Simulation summary

Crystal & Case & Theory & Remark & Position of the -1/-2 charge transition level relative to the valence-band maximum of 4H-SiC [eV] \\
\hline
Si in place of C close to the boundary between the SiO2 film and the 4H-SiC(11-20) substrate & 0.3 Å into the 4H-SiC from interface 2, at a site bonded to 1 O + 3 Si & r²SCAN & one site in one model; a metastable level in HSE06; includes a wider rearrangement of the stack; its depth differs with its charge; the same calculation in HSE06 missed its lab check & 2.38 \\